{"compound": "PdV2", "space_group": "P4/nmm", "system": "at a pressure of 2 GPa", "method": "r2SCAN", "unit cell dimension a [Å]": 2.961, "c lattice constant [Å]": 9.349, "density [g/cm3]": 8.439, "average nearest-neighbor distance [Å]": 2.561}
{"compound": "V3NbCN3", "space_group": "P3m1", "method": "r2SCAN", "formation energy [eV atom⁻¹]": -1.01}
{"compound": "Sn3CdS4", "space_group": "P4/mmm", "system": "at the lattice parameters of CdSn3Se4", "method": "PBEsol", "minimum optical phonon frequency ω_min at the Γ point (imaginary modes negative) [cm⁻¹]": -109.1}
{"compound": "SnScAg2", "space_group": "P4/mmm", "method": "rSCAN", "near-Fermi-level density of states (DOS, window half-width ≈ 0.2 eV) [states/eV per atom]": 0.556, "average electron speed at the Fermi level [10⁵ m/s]": 5.517}